Computed values

DD-r²SCANH with spin-orbit coupling gives ordered K$_2$Hf$_{0.5}$Ti$_{0.5}$O$_3$ [#8] a lowest direct band-to-band transition energy minus band gap in DD-r2SCANH of 0.03 eV.

DD-r²SCANH with spin-orbit coupling predicts that Mg2GeO4 [Fd-3m] has a lowest direct band-to-band transition energy minus band gap in DD-r2SCANH of 0.00 eV.

DD-r²SCANH with spin-orbit coupling gives ordered BaHf$_{0.5}$Zr$_{0.5}$O$_3$ [#225] a lowest direct band-to-band transition energy minus band gap in DD-r2SCANH of 0.00 eV.

DD-r²SCANH with spin-orbit coupling gives TlLaSe$_2$ [#194] a lowest direct band-to-band transition energy minus band gap in DD-r2SCANH of 0.61 eV.

DD-r²SCANH with spin-orbit coupling predicts that Rb$_2$S$_5$ (rubidium pentasulfide) [#5] has a lowest direct band-to-band transition energy minus band gap in DD-r2SCANH of 0.13 eV.

DD-r²SCANH with spin-orbit coupling gives TiTaN$_3$ [#161] a lowest direct band-to-band transition energy minus band gap in DD-r2SCANH of 0.06 eV.

DD-r²SCANH with spin-orbit coupling gives KAuTe [#51] a lowest direct band-to-band transition energy minus band gap in DD-r2SCANH of 0.00 eV.

DD-r²SCANH with spin-orbit coupling predicts that Sr$_3$O(O$_2$)$_2$ [#12] has a lowest direct band-to-band transition energy minus band gap in DD-r2SCANH of 0.04 eV.